Al3B3N4As2 (P3m1)
functional: r2SCAN+rVV10
E_form: -0.60 eV/atom

CaLuSeS (P4mm)
functional: PBEsol
E_form: -1.93 eV/atom

L10 VRh
functional: BEEF-vdW
E_form: -0.35 eV/atom

ZnV2O6 (C2)
functional: PBEsol
E_form: -2.19 eV/atom

nickel(II) metavanadate (#65)
functional: r2SCAN
E_form: -2.18 eV/atom

Co2Cu4AgAl (#25)
functional: OFR2
remark: doubtful: it includes the strain energy of another functional's geometry
E_form: 0.07 eV/atom

C2Cl4N3Bi (#63)
functional: LDA
remark: doubtful: it includes the strain energy of another functional's geometry
E_form: -0.07 eV/atom

Ir12Co2Ru (#87)
functional: PET-OMat-S (machine-learned potential)
E_form: -0.01 eV/atom

YMn2Sn2 (#139)
functional: PET-OMat-S (machine-learned potential)
remark: not the ground state
E_form: -0.17 eV/atom

FePSe4 (C2/m)
functional: r2SCAN+rVV10
E_form: -0.18 eV/atom

V2IrCo (#166)
functional: HSE06
remark: not the ground state; doubtful
E_form: -0.42 eV/atom

Gd3Pt2In3 (#189)
functional: GAM
remark: doubtful: it includes the strain energy of another functional's geometry
E_form: -0.55 eV/atom